Calculated properties

At the r2SCAN+rVV10 level, the (01-11) surface of Nb2C (P-3m1) shows a surface energy of 2.75 J/m².

At the hybrid DFT (HSE06) level, NiAs2O6 (No. 162) shows a net magnetic moment of 0.00 μB per atom.

At the r2SCAN+rVV10 level, Mg2Sn3Se6S2 (No. 198) shows a density of 4.81 g/cm³, an energy above competing phases of 80 meV/atom and a cohesive energy of 3.55 eV/atom.

According to rev-vdW-DF2, Y2CBr2 (No. 166) has a density of 4.93 g/cm³ and an energy above competing phases of -40 meV/atom.

According to r2SCAN+rVV10, La3Pd4Ge4 (No. 71) has a formation energy of -0.97 eV per atom.

At the DFT (r2SCAN) level, Ti5Ta3Al2B8C2 (No. 194) shows a bulk modulus of 222 GPa.

At the G0W0 with spin-orbit coupling level, HgCdZn2Te4 (No. 82) shows a calculated band gap of 1.31 eV.

At the DFT (r2SCAN) level, the (20-3) surface of LiCaY3GeS4 (Cm) (remark: may be polar) shows a surface energy of 0.62 J/m².

At the DFT (r2SCAN) level, RbK6Li5Ba5Zn6GeF36 (Cm) shows a formation energy of -3.19 eV per atom.

At the r2SCAN+rVV10 level, BaGeN2 (No. 64) shows a density of 6.04 g/cm³, an energy above competing phases of -93 meV/atom and a cohesive energy of 4.73 eV/atom.

At the r2SCAN+rVV10 level, NaGeSiN3 (No. 9) shows a density of 4.07 g/cm³, an energy above competing phases of 3 meV/atom and a cohesive energy of 4.90 eV/atom.

According to DFT (r2SCAN), Co2Ni5In (I4/mmm) (remark: the magnetic order is undecided) has a net magnetic moment of 0.80 μB per atom.